First-principles data

* monoclinic Cu2SiS3 [Cc]: a model fitted to full electron-phonon transport (PBEsol, on bands fitted to HSE06's) optimized power factor S²σ for electron doping (directional mean, model calibrated on full matrix elements) 11 μW/(cm K²)
* AlGeO$_{3}$ [C2/m, monoclinic], carriers: electrons: a model fitted to full electron-phonon transport (PBEsol, on bands fitted to HSE06's) optimized power factor S²σ for electron doping (directional mean, model calibrated on full matrix elements) 3.3 μW/(cm K²)
* NaNdO$_{2}$ [I4$_{1}$/amd, tetragonal]: a model fitted to full electron-phonon transport (PBEsol, on bands fitted to HSE06's) optimized power factor S²σ for electron doping (directional mean, model calibrated on full matrix elements) 2.6 μW/(cm K²)
* CdBeS$_{2}$ [I$\bar{4}$2d, tetragonal], carriers: electrons: a model fitted to full electron-phonon transport (PBEsol, on bands fitted to HSE06's) optimized power factor S²σ for electron doping (directional mean, model calibrated on full matrix elements) 4.2 μW/(cm K²)